Simulation summary

r2SCAN meta-GGA run on PdPt9Sb2 (palladium platinum antimonide) [No. 123] finished: ε1 at 633 nm = -4.8, absorptive part ε2 of the complex permittivity for 633 nm light = 27